DFT (PBEsol) gives a two-dimensional crystal of SnTaTe₄ a density of states N(E) averaged over approximately E_F ± 0.2 eV of 0.280 states/eV per atom.
DFT-LDA gives tetragonal Sn₂AlGaMn₂ (space group P4mm) (remark: doubtful: the result may owe much to the strain of another method's geometry) a density of states N(E) averaged over approximately E_F ± 0.2 eV of 0.623 states/eV per atom, a spin polarisation near the Fermi level of 8.11 % and a maximum atom-resolved spin moment of 2.348 μ_B.